Calculated properties

Q: What does HSE06 hybrid DFT give for NbAg2 in P6/mmm (at 12 GPa) (remark: without LO-TO splitting)?
A: The highest Γ-point phonon frequency is 221 1/cm.

Task: estimate the BEEF-vdW result for AgZn2InO4 in #121 (remark: without LO-TO splitting).
Answer: highest Γ-point phonon frequency 531 1/cm